Simulation summary

crystal & theory & remark & electron Schottky barrier [eV] & hole Schottky barrier [eV] \\
\hline
P63/mmc Ti2AlC(0001) on Fd-3m C(100), fit 2 & r²SCAN+rVV10 with HSE06 band edges & this method failed a lab check: a barrier's change between two metals on one substrate & 3.93 & 1.37 \\